Calculated properties

- aluminum nitride AlN in #186, ordered alloy with B substituting for 1 of 8 Al atoms, hexagonal wurtzite, P3m1-symmetric Al7BN8 cell with no net charge, stretched along [0001], free of lateral and shear stress: r²SCAN (remark: the structure may change to another form before the highest stress) true tensile stress (at 14.4% tensile strain) 28.6 GPa, true tensile stress (at 14.7% tensile strain) 29.1 GPa, true tensile stress (at 15.3% tensile strain) 30.2 GPa, true tensile stress (at 16.6% tensile strain) 32.1 GPa, true tensile stress (at 17.8% tensile strain) 33.2 GPa, true tensile stress (at 18.4% tensile strain) 33.5 GPa
- TaAl3 intermetallic in #139, D022 lattice held at a constant hydrostatic pressure of 8 GPa and strained in tension along [001], other stresses relaxed, stress and strain counted from the state at pressure: PBEsol true tensile stress (at 15% tensile strain) 33.5 GPa
- palladium silicide Pd2Si in #189, Fe2P-type, uniaxial tension along [2-1-10], other stress components relaxed: RPBE true tensile stress (at 1% tensile strain) 0.84 GPa, true tensile stress (at 2.5% tensile strain) 1.87 GPa, true tensile stress (at 5% tensile strain) 3.19 GPa, true tensile stress (at 7.5% tensile strain) 4.19 GPa, true tensile stress (at 10% tensile strain) 5.01 GPa, true tensile stress (at 12.5% tensile strain) 5.79 GPa
- titanium nitride TiN in #225, ordered alloy with O substituting for 1 of 8 N atoms, neutral Ti8N7O cell of symmetry Fm-3m, in tension along [100], other stresses relaxed: PBEsol true tensile stress (at 15% tensile strain) 30.4 GPa, true tensile stress (at 17.5% tensile strain) 29.4 GPa
- W in Pm-3n, A15 structure, in tension along [110], other stresses relaxed: RPBE true tensile stress (at 1% tensile strain) 2.93 GPa, true tensile stress (at 2.5% tensile strain) 7.08 GPa, true tensile stress (at 5% tensile strain) 13.4 GPa, true tensile stress (at 7.5% tensile strain) 18.8 GPa, true tensile stress (at 10% tensile strain) 23.6 GPa, true tensile stress (at 12.5% tensile strain) 27.5 GPa
- Hf in #194, stretched along [10-10], otherwise unconstrained: RPBE (remark: past the first instability in r2SCAN) true tensile stress (at 22.5% tensile strain) 11.9 GPa, true tensile stress (at 25% tensile strain) 11.6 GPa
- P in #64, black-phosphorus type, lattice parameters a < c < b, tensile strain along [001] with other stresses relaxed: optB88-vdW true tensile stress (at 30% tensile strain) 7.24 GPa, true tensile stress (at 31.2% tensile strain) 7.20 GPa, true tensile stress (at 32.5% tensile strain) 6.98 GPa
- Mo in #229, ordered alloy with Os substituting for 1 of 16 Mo atoms, neutral Mo15Os supercell, space group Pm-3m, uniaxial tension along [100], transverse stresses relaxed: r²SCAN true tensile stress (at 12.5% tensile strain) 28.5 GPa, true tensile stress (at 13.8% tensile strain) 27.8 GPa, true tensile stress (at 15% tensile strain) 25.9 GPa
- RhAl in Pm-3m, in tension along [100], other stresses relaxed: r²SCAN (remark: past the first instability in r2SCAN) true tensile stress (at 42.5% tensile strain) 40.5 GPa, true tensile stress (at 45% tensile strain) 41.9 GPa, true tensile stress (at 47.5% tensile strain) 43.1 GPa, true tensile stress (at 50% tensile strain) 44.0 GPa, true tensile stress (at 52.5% tensile strain) 44.5 GPa, true tensile stress (at 55% tensile strain) 44.8 GPa
- NbC in Fm-3m, in tension along [100], other stresses relaxed: RPBE (remark: past the first instability in r2SCAN) true tensile stress (at 7.5% tensile strain) 29.0 GPa, true tensile stress (at 10% tensile strain) 33.3 GPa, true tensile stress (at 12.5% tensile strain) 35.7 GPa, true tensile stress (at 15% tensile strain) 36.5 GPa, true tensile stress (at 17.5% tensile strain) 36.3 GPa, true tensile stress (at 20% tensile strain) 35.4 GPa
- Rh in #225, stretched along [211], otherwise unconstrained: r²SCAN (remark: run without spin, though a magnetic state lies lower at the highest stress) true tensile stress (at 1% tensile strain) 4.17 GPa, true tensile stress (at 2.5% tensile strain) 9.83 GPa, true tensile stress (at 5% tensile strain) 17.7 GPa, true tensile stress (at 7.5% tensile strain) 23.5 GPa
- zinc sulfide ZnS in #216, stretched along [100], otherwise unconstrained: RPBE (remark: past the first instability in r2SCAN) true tensile stress (at 47.5% tensile strain) 24.9 GPa, true tensile stress (at 50% tensile strain) 25.0 GPa, true tensile stress (at 52.5% tensile strain) 24.8 GPa, true tensile stress (at 55% tensile strain) 24.6 GPa, true tensile stress (at 57.5% tensile strain) 24.1 GPa